Simulation summary

bare W(110), reaction Mo(NtBu)2(NMe2)2 → Mo(NtBu)2(NMe2)* + NMe2* (Mo(NtBu)2(NMe2)2 = bis(tert-butylimido)bis(dimethylamido)molybdenum) at a full inhibitor layer of bis(dimethylamino)dimethylsilane (bound by SiMe2(NMe2)2 → SiC4H12N* + C2H6N*; 1.3 per nm²), 1.48 nm² cell, gas at 10 Pa
functional: transition-state theory on rev-vdW-DF2//r²SCAN+rVV10
remark: not checked against measurements; a product has no bond to the surface, and might desorb; the inhibitors move aside, over an unknown barrier; with estimated vibrations
log10(k_−1/s⁻¹) for the reverse step at 250 °C: -9.5